Simulation summary

Crystal & Space group & Method & PBEsol-calculated K_Reuss at 300 K [GPa] \\
\hline
Ti2Sn & P63/mmc, #194 & PBEsol, Reuss's bound at 300 K & 119.2 \\
Ba3Sr & P63/mmc, #194 & PBEsol, Reuss's bound at 300 K & 8.9 \\
LaB2C4 & Cc & PBEsol, Reuss's bound at 300 K & 131.6 \\
Zr3NiO & Cmcm & PBEsol, Reuss's bound at 300 K & 160 \\